Computed values

PBEsol run on rocksalt zinc sulphide, (001) biaxial strain, ε = -2.4% finished: calculated band gap = 0.00 eV [experimental value: unstrained ZnS (phase not stated): band gap = 3.7 eV (0 K)]
HSE06 run on orthorhombic NiVO4 (#74) finished: calculated band gap = 1.73 eV
r2SCAN+SOC run on trigonal Zr6C (#162) finished: calculated band gap = 0.00 eV
HSE06+D3 run on Pt3NiS8 (R-3m), +1.6% biaxial strain in the (10-10) plane finished: calculated band gap = 0.90 eV
HSE06 run on cubic LiPtNiGa (#216) finished: calculated band gap = 0.00 eV
PBEsol run on orthorhombic Ba3SiSe (#74) finished: calculated band gap = 0.16 eV
HSE06 run on LuSi2 (I41/amd) finished: calculated band gap = 0.00 eV
MS-B86bl run on YbMn2Ga2 (I4/mmm) (remark: not the ground state; 4f levels left out) finished: calculated band gap = 0.00 eV
optB88-vdW run on monoclinic Pb2S3 (#14), P = 2 GPa finished: calculated band gap = 1.07 eV
HSE06 run on tetragonal Rh4Ni2In2BC (#139) finished: calculated band gap = 0.00 eV
RS-DDH run on hexagonal Rn (#194) finished: calculated band gap = 8.06 eV
HISS+SOC run on tetragonal V3W2Al (#123) finished: calculated band gap = 0.00 eV